Simulation summary

1. VTcSi4 (P6422), (11-22) surface: r²SCAN E_surf 2.0 J/m^2
2. (110)-oriented Zn2SnSiN4 surface (Pna21): r2SCAN+rVV10 E_surf 1.8 J/m^2
3. (111)-oriented Sc3Se4 surface (Cmmm): r²SCAN E_surf 0.6 J/m^2
4. (111)-oriented Ba3CaLa2Fe6O16 surface (P4mm): r2SCAN+U E_surf 1.1 J/m^2
5. AgAuZn2 (Fm-3m), (100) surface: r²SCAN E_surf 1.0 J/m^2
6. Cd2GaAlAs2S2 (P21), (100) surface: r²SCAN E_surf 0.4 J/m^2
7. (11-20)-oriented EuHg7Zn8Se8S8 surface (R3m): r²SCAN E_surf 0.3 J/m^2
8. (0001)-oriented Ba2La2As3 surface (R-3m): r2SCAN+rVV10 E_surf 0.3 J/m^2
9. (100)-oriented Zr4NbGe3 surface (I4/mcm): r²SCAN E_surf 2.0 J/m^2
10. (2-1-14)-oriented Ni6V2O9 surface (P-31c): r²SCAN E_surf 1.1 J/m^2
11. (10-10)-oriented CuBe3AlO5 surface (P3m1): r²SCAN E_surf 1.8 J/m^2
12. ScRhTe (F-43m), (210) surface: r2SCAN+rVV10 E_surf 1.4 J/m^2